First-principles data

formula	system	theory	remark	result
InGaZnO₄ quenched into the amorphous state at 270 K ps⁻¹	Ga atom (bonded to 4 O; 1.70 Å from the defect) at an O vacancy (charge +2; the missing O was bonded to 1 In, 1 Ga and 1 Zn; nearest metals Ga at 1.7 Å, Zn at 2.4 Å, In at 2.9 Å, Zn at 3.1 Å and In at 3.6 Å)	HSE06 on r2SCAN geometries	such values missed their lab check; a learned potential made the glass; the structure isn't a minimum in HSE06	quadrupole coupling C_Q of ⁷¹Ga 19.9 MHz
a-InGaZnO (In:Ga:Zn = 1:3:6)	Ga atom (bonded to 4 O at 1.84 to 1.87 Å), defect-free quenched configuration #1	LAK on r2SCAN geometries	such values missed their lab check; a learned potential made the glass	quadrupole coupling C_Q of ⁷¹Ga 12.5 MHz
a-InGaZnO (In:Ga:Zn = 1:1:4)	Ga atom (neighbours O at 1.88, 1.91, 1.92 and 2.04 Å; H at 1.74 Å; nearest metal Zn at 2.90 Å; 1.74 Å from the defect) at an O vacancy holding one H (charge +1; as H on metal; the missing O was bonded to 1 In, 1 Ga and 2 Zn; nearest metals Ga at 1.9 Å, Zn at 2.0 Å, In at 2.5 Å, Zn at 2.6 Å and Zn at 3.3 Å)	r2SCAN	such values missed their lab check; a learned potential made the glass; the sign means little, as η is near 1	quadrupole coupling C_Q of ⁷¹Ga 25.1 MHz; field-gradient asymmetry η 0.93
amorphous In-Ga mixed oxide with a molar In-to-Ga ratio of 1:2	Ga atom (bonded to 4 O; 3.71 Å from the defect) at an O vacancy holding one H (charge +1; as H on metal; the missing O was bonded to 4 In; nearest metals In at 2.1 Å, In at 2.2 Å, In at 2.3 Å, Ga at 3.3 Å and In at 3.6 Å)	LAK on r2SCAN geometries	such values missed their lab check; a learned potential made the glass	quadrupole coupling C_Q of ⁷¹Ga 21.7 MHz
a-InGaZnO (In:Ga:Zn = 2:2:1)	Ga atom (bonded to 4 O; 3.96 Å from the defect) at interstitial H (charge +1; as a hydroxyl; nearest metals Ga at 2.3 Å, Ga at 2.3 Å, Zn at 2.4 Å, Zn at 2.5 Å and In at 2.6 Å)	r2SCAN	such values missed their lab check; a learned potential made the glass; includes a lasting rearrangement of the glass	quadrupole coupling C_Q of ⁷¹Ga -14.8 MHz; field-gradient asymmetry η 0.03
a-InGaZnO (In:Ga:Zn = 2:1:2)	Ga atom (bonded to 4 O; to 5 O without the defect; 3.89 Å from the defect) at an O vacancy (charge +2; the missing O was bonded to 2 In, 1 Ga and 1 Zn; nearest metals Zn at 1.9 Å, Ga at 2.0 Å, In at 2.4 Å, In at 2.6 Å and Ga at 3.3 Å)	HSE06 on r2SCAN geometries	such values missed their lab check; a learned potential made the glass	quadrupole coupling C_Q of ⁷¹Ga -22.4 MHz
a-Ga₂O₃	Ga atom (bonded to 5 O; to 6 O without the defect; 2.15 Å from the defect) at an O vacancy (charge +2; the missing O was bonded to 4 Ga; nearest metals Ga at 2.1 Å, Ga at 2.2 Å, Ga at 2.3 Å, Ga at 2.4 Å and Ga at 3.3 Å)	r2SCAN	such values missed their lab check; a learned potential made the glass	quadrupole coupling C_Q of ⁷¹Ga -17.3 MHz; field-gradient asymmetry η 0.66
a-InGaZnO (In:Ga:Zn = 1:3:2)	Ga atom (bonded to 5 O; 2.57 Å from the defect) at interstitial H (charge -1; as H on metal; nearest metals Zn at 1.9 Å, In at 1.9 Å, Ga at 2.6 Å, In at 2.8 Å and Zn at 2.8 Å)	LAK on r2SCAN geometries	such values missed their lab check; a learned potential made the glass; usually not the lowest form at this charge; includes a lasting rearrangement of the glass	quadrupole coupling C_Q of ⁷¹Ga -14.0 MHz